PtSnSb in P2/m, neutral antimony vacancy defect | r2SCAN meta-GGA | change of the net moment by a vacancy: 0.00 μB
alpha-BiB3O6 in C2, neutral O vacancy | r2SCAN meta-GGA | change of the net moment by a vacancy: 0.00 μB
HfTa3C4 in P2/c, neutral C vacancy | r2SCAN meta-GGA | change of the net moment by a vacancy: 0.00 μB
Ba4In2O in I4_1/amd, neutral barium vacancy defect | r2SCAN+rVV10 | change of the net moment by a vacancy: 0.00 μB
zinc-blende YN, neutral nitrogen vacancy defect | r2SCAN meta-GGA | change of the net moment by a vacancy: 0.99 μB
MnPdGe in P-62m, neutral manganese vacancy defect | r2SCAN meta-GGA | change of the net moment by a vacancy: -2.68 μB
Fe3PtN in Pm-3m, neutral nitrogen vacancy defect | r2SCAN meta-GGA | change of the net moment by a vacancy: 0.82 μB
ordered AgGa0.5Al0.5Te2 in I-4, neutral silver vacancy defect | r2SCAN+rVV10 | change of the net moment by a vacancy: 0.00 μB
LuAuAl in P-62m, neutral aluminum vacancy defect | DFT (PBEsol) | change of the net moment by a vacancy: 0.00 μB
InSn2I5 in I4/mcm, neutral iodine vacancy defect | r2SCAN+rVV10 | change of the net moment by a vacancy: 0.00 μB
K3YSi2O7 in P63/mmc, neutral O vacancy | r2SCAN meta-GGA | change of the net moment by a vacancy: 0.00 μB
Ag3InI6 in C2, neutral iodine vacancy defect | r2SCAN+rVV10 | change of the net moment by a vacancy: 1 μB
Y4Pt3Si in P2_1/m, neutral yttrium vacancy defect | r2SCAN meta-GGA | change of the net moment by a vacancy: 0.00 μB
MoSeS in P-3m1, neutral molybdenum vacancy defect | r2SCAN+rVV10 | change of the net moment by a vacancy: 0.00 μB
Ra4Sn4O11 in Amm2, neutral oxygen vacancy defect | r2SCAN meta-GGA | change of the net moment by a vacancy: 0.00 μB
Li2BeSiO4 in Pc, neutral O vacancy | r2SCAN meta-GGA | change of the net moment by a vacancy: 0.00 μB
NaYIrO4 in Pnma, neutral oxygen vacancy defect | r2SCAN meta-GGA | change of the net moment by a vacancy: 0.21 μB
Sc6Au5Zn in Cmmm, neutral scandium vacancy defect | r2SCAN meta-GGA | change of the net moment by a vacancy: 0.00 μB
CdAlSbS in Pna21, neutral S vacancy | r2SCAN meta-GGA | change of the net moment by a vacancy: 0.00 μB
SrBiFeTiO6 in R3, neutral titanium vacancy defect | r2SCAN+U | change of the net moment by a vacancy: 0.00 μB
Sr4Al6WO16 in I-43m, neutral O vacancy | r2SCAN meta-GGA | change of the net moment by a vacancy: 0.00 μB
sinhalite (MgAlBO4), neutral boron vacancy defect | r2SCAN+rVV10 | change of the net moment by a vacancy: 3 μB
BiGeTe3 in R-3, neutral Te vacancy | r2SCAN+rVV10 | change of the net moment by a vacancy: 0.00 μB
Hf6Co7Al16 in Fm-3m, neutral Co vacancy | r2SCAN meta-GGA | change of the net moment by a vacancy: -0.05 μB
Na3SmCl6 in R3, neutral samarium vacancy defect | r2SCAN+rVV10 (remark: 4f moments left out) | change of the net moment by a vacancy: 1 μB
ScSbTe3 in R3m, neutral Te vacancy | r2SCAN+rVV10 | change of the net moment by a vacancy: 0.00 μB
As2TeSe2 in P2_1/c, neutral selenium vacancy defect | r2SCAN meta-GGA | change of the net moment by a vacancy: 0.00 μB
CuHg2AlTe4 in Pmn2_1, neutral copper vacancy defect | r2SCAN+rVV10 | change of the net moment by a vacancy: 0.00 μB
SrLaMnSbO6 in P2_1, neutral oxygen vacancy defect | r2SCAN+U | change of the net moment by a vacancy: 0.00 μB
double perovskite Sr2SmSbO6, neutral oxygen vacancy defect | r2SCAN meta-GGA (remark: 4f moments left out) | change of the net moment by a vacancy: 0.00 μB
ScGeSe3 in R-3, neutral selenium vacancy defect | r2SCAN+rVV10 | change of the net moment by a vacancy: 0.00 μB
Ca3Mg7Pt4 in C2/m, neutral magnesium vacancy defect | r2SCAN meta-GGA | change of the net moment by a vacancy: 0.00 μB